Computed values

According to optB88-vdW, NbW3S8 in C2/m (remark: doubtful: it includes the strain energy of another functional's geometry) has an energy of mixing ΔE_mix (reference states: NbS2 and WS2, both in space group P-3m1) of -4.526 meV atom⁻¹.